Within r²SCAN, H4 Pd1 Sr2 (I4/mmm) (on the lattice of Ca2PdH4) is found to have a bulk modulus of 83 GPa.

Within PET-MAD-S 1.6 (machine-learned potential), TiMo4 (I4/m) is found to have a volume of 16 Å³/atom.

Within r²SCAN, Br3 Cs1 In1 (R3̄) is found to have a volume of 38 Å³/atom.

Within GGA-PBEsol, Ca1 O4 Pb3 (Cmmm) is found to have an energy of formation of -1.5 eV/atom.

Within vdW-DF2, Au6 Bi3 Sb1 Sn2 (Amm2) (-0.8% uniaxial strain along [001]) is found to have a density of states within about 0.4 eV of the Fermi level of 0.438 states/eV per atom.

Zr3TiCo4Ge4 (Pm) was studied in r²SCAN, where its shortest distance from Zr to its first shell of neighbours equals 2.693 Å and its longest distance from Zr to its first shell of neighbours equals 3.476 Å.

Within GGA-PBEsol, V2Co3Pt (C2) is found to have a mean distance from the Pt site to its 12 nearest neighbours of 2.562 Å.

RhRu7 (Fm-3m) was studied in PBEsol+DMFT, where its largest lasting moment of a d shell in the paramagnet equals 0.117 μB, its largest instantaneous moment of a d shell equals 1.604 μB and its mass enhancement of the quasiparticles equals 1.222.

C₆H₄BrNO (P2₁) (at 4 GPa) was studied in rVV10, where its hole mass (harmonic mean over directions) equals 2.747 m_e.

Pd2 Sb1 Sc1 (Fm3̄m) was studied in PBEsol+SOC, where its density of states within about 0.4 eV of the Fermi level equals 0.358 states/eV per atom.

Ag1 Al1 S1 Te1 (C2) (C2 order) was studied in SevenNet-l3i5 (machine-learned potential), where its volume equals 26 Å³/atom.

B2 Ta3 (P4/mbm) (+1.5% uniaxial strain along [100]) was studied in r2SCAN+rVV10, where its density of states within about 0.2 eV of the Fermi level equals 0.246 states/eV per atom.

Within MACE-MPA-0 (machine-learned potential), Ag2 Cr2 S6 Sn1 (C2/m) (C2/m order with 67% unlike pairs) is found to have a volume of 23 Å³/atom.

Within MEAM (force field), FeCo8 (I4/mmm) (-0.8% uniaxial strain along [100]) is found to have an energy relative to the unstrained cell of 0.544 meV/atom and a uniaxial stress, positive in tension of -1.969 GPa.

Within MS1, Pb5 Sr1 Te6 (C2/m) (+1.5% biaxial strain in the (001) plane) is found to have a theoretical smallest direct gap of 1.154 eV.

Within rVV10, C10H12As2O4 (P-1) (remark: doubtful) is found to have a hole mass (harmonic mean over directions) of 3.800 m_e.

Within rev-vdW-DF2, Nb3 S5 Se1 (P3m1) is found to have a volume of 20 Å³/atom.

ScHf2As (Cmcm) was studied in r²SCAN, where its elastic Debye temperature equals 294.8 K.

Ba2 F2 Ir1 Rh1 Sb2 (P4̄m2) was studied in vdW-DF-cx, where its theoretical band gap equals 0.0 eV.

Nb1 O8 Sc2 Ta1 (Pnc2) (at 16 GPa) was studied in GGA-PBEsol, where its volume equals 11 Å³/atom.

Within r²SCAN, MgLa3N (Pmmm) is found to have an elastic Debye temperature of 230.1 K.

Within WC, Hg1 Pb1 Se2 (R3̄m) is found to have a density of states within about 0.2 eV of the Fermi level of 0.217 states/eV per atom and a mean Fermi velocity of 4.550 10⁵ m/s.

Within LDA, H1 Ni1 S2 (Pmn2₁) (on the lattice of HRhS2) is found to have a theoretical band gap of 0.0 eV.

Within OFR2, Hg1 S7 Sn3 Zn3 (R3m) (remark: doubtful: it includes the strain energy of another functional's geometry) is found to have an energy of formation of -0.4 eV/atom.